Calculated properties

- thermal ALD cycle Mo(CH₂CHCH₂)₄ / purge / HCOOH / purge for Mo on Mo(110), doses: 10 Pa for 2 s then 100 Pa for 10 s, with 5 s purges: a mean-field microkinetic model on optB88-vdW//rev-vdW-DF2 (worse than guessing on published processes) (remark: this model missed its lab check; the precursor already loosens a ligand as it lands; the model has no sink for the precursor's carbon, so any that stays limits growth; saturation is unsure, as dense layers rebuild the surface; no growth of Mo, with solid C favoured; that may be false, as this functional puts deposition too far uphill; deposition starts late, within 200 more cycles) net per-cycle Mo growth at 400 °C 0.00 atoms/nm²